Task: estimate the MACE-MPA-0 (machine-learned potential) result for GeVY (P4/nmm, tetragonal).
Answer: minimum optical phonon frequency ω_min at the Γ point (imaginary modes negative) 48.84 cm^-1

Task: estimate the DFT (PBEsol) result for BaZnIn (C2/m).
Answer: minimum optical phonon frequency ω_min at the Γ point (imaginary modes negative) 53.22 cm^-1

Task: estimate the DFT (PBEsol) result for Co4Sb2Sc (P4_2/mnm, tetragonal).
Answer: minimum optical phonon frequency ω_min at the Γ point (imaginary modes negative) 57.68 cm^-1

Task: estimate the PET-MAD-S 1.6 (machine-learned potential) result for In3ScZr3 (P6_3/m, hexagonal).
Answer: minimum optical phonon frequency ω_min at the Γ point (imaginary modes negative) 63.37 cm^-1

Task: estimate the DFT (PBEsol) result for MgNi2H3 (Cmce).
Answer: minimum optical phonon frequency ω_min at the Γ point (imaginary modes negative) 114.7 cm^-1

Task: estimate the PET-OMat-S (machine-learned potential) result for Ti4AlGeN2 (P-6m2).
Answer: minimum optical phonon frequency ω_min at the Γ point (imaginary modes negative) 101.8 cm^-1

Q: What does DFT (PBEsol) give for Al2Fe5 (R-3m, rhombohedral)?
A: The minimum optical phonon frequency ω_min at the Γ point (imaginary modes negative) is 161.2 cm^-1.

Q: What does DFT (PBEsol) give for TaV2Si6 (C222)?
A: The minimum optical phonon frequency ω_min at the Γ point (imaginary modes negative) is 134.9 cm^-1.

Q: What does DFT (PBEsol) give for CrFe2Pd8 (C2/m, monoclinic) (remark: not the ground state)?
A: The minimum optical phonon frequency ω_min at the Γ point (imaginary modes negative) is 84.29 cm^-1.

Task: estimate the MACE-MPA-0+D3(BJ) (machine-learned potential) result for I6InRu (C2, monoclinic).
Answer: minimum optical phonon frequency ω_min at the Γ point (imaginary modes negative) 41.11 cm^-1

Q: What does MACE-MPA-0 (machine-learned potential) give for IKO6Pt (P312, trigonal)?
A: The minimum optical phonon frequency ω_min at the Γ point (imaginary modes negative) is 93.26 cm^-1.

Task: estimate the SevenNet-0 (machine-learned potential) result for Ga2Ni2Sr (I4/mmm, tetragonal).
Answer: minimum optical phonon frequency ω_min at the Γ point (imaginary modes negative) 40.01 cm^-1

Q: What does PET-OMat-S (machine-learned potential) give for Ba2MgAu (R3m)?
A: The minimum optical phonon frequency ω_min at the Γ point (imaginary modes negative) is 44.96 cm^-1.

Q: What does rVV10 give for Zr2TiTe6 (C2/m)?
A: The minimum optical phonon frequency ω_min at the Γ point (imaginary modes negative) is 48.35 cm^-1.

Q: What does DFT (PBEsol) give for HfZr2Ti2N5 (I4mm)?
A: The minimum optical phonon frequency ω_min at the Γ point (imaginary modes negative) is 106.5 cm^-1.

Q: What does DFT (r2SCAN) give for AuCo8 (I4/mmm, tetragonal)?
A: The minimum optical phonon frequency ω_min at the Γ point (imaginary modes negative) is 114.2 cm^-1.

Task: estimate the DFT (PBEsol) result for I3InSn (C2/m, monoclinic).
Answer: minimum optical phonon frequency ω_min at the Γ point (imaginary modes negative) 16.32 cm^-1

Q: What does MACE-MPA-0 (machine-learned potential) give for Nb2Ni (I4/mcm)?
A: The minimum optical phonon frequency ω_min at the Γ point (imaginary modes negative) is 109.8 cm^-1.

Task: estimate the MACE-MPA-0 (machine-learned potential) result for Pt3V2Zn (P4/mmm, tetragonal).
Answer: minimum optical phonon frequency ω_min at the Γ point (imaginary modes negative) 61.10 cm^-1

Q: What does SevenNet-0 (machine-learned potential) give for AgCs3F4 (Immm, orthorhombic)?
A: The minimum optical phonon frequency ω_min at the Γ point (imaginary modes negative) is 16.31 cm^-1.

Q: What does DFT (PBEsol) give for GaH2K (Cmcm, orthorhombic)?
A: The minimum optical phonon frequency ω_min at the Γ point (imaginary modes negative) is 83.17 cm^-1.

Task: estimate the DFT (PBEsol) result for AlGa2Sr (Pnma, orthorhombic).
Answer: minimum optical phonon frequency ω_min at the Γ point (imaginary modes negative) 54.32 cm^-1

Q: What does PET-OMat-S (machine-learned potential) give for In2N3Sc (Immm, orthorhombic)?
A: The minimum optical phonon frequency ω_min at the Γ point (imaginary modes negative) is 125.8 cm^-1.

Task: estimate the PET-OMAD-S (machine-learned potential) result for GaIrZr4 (I422, tetragonal).
Answer: minimum optical phonon frequency ω_min at the Γ point (imaginary modes negative) 73.29 cm^-1